* theta-alumina, magnesium-magnesium pair (Mg$_\text{Al}$–Mg$_\text{Al}$), charge +1, spin 3/2, on the Al site with 4 O at a mean 1.77 Å and the Al site with 6 O at a mean 1.93 Å, about C1 symmetry, nucleus: O with 2 Al at 1.82 to 1.92 Å and 1 Mg at 1.93 Å, 3.1 Å from the atom with the most spin: HSE06 hybrid DFT smallest-magnitude principal value of the ¹⁷O hyperfine tensor 16.5 MHz, intermediate-magnitude principal value of the ¹⁷O hyperfine tensor 16.8 MHz, ¹⁷O principal hyperfine coupling constant (largest in magnitude) -88.5 MHz, A$_{iso}$^core(¹⁷O) 29.5 MHz
* ferroelectric orthorhombic hafnium oxide, vacancy-zirconium pair (V$_\text{O}$–Zr$_\text{Hf}$), charge +1, spin 1/2, on the O site with 3 Hf at a mean 2.10 Å, about C1 symmetry, nucleus: O with 3 Hf at 2.13 to 2.27 Å and 1 Zr at 2.16 Å, 2.16 Å from the atom with the most spin: HSE06 hybrid DFT (remark: the electron may be partly the host's own) smallest-magnitude principal value of the ¹⁷O hyperfine tensor -11.4 MHz, intermediate-magnitude principal value of the ¹⁷O hyperfine tensor -11.4 MHz, ¹⁷O principal hyperfine coupling constant (largest in magnitude) -17.8 MHz, A$_{iso}$^core(¹⁷O) 1.44 MHz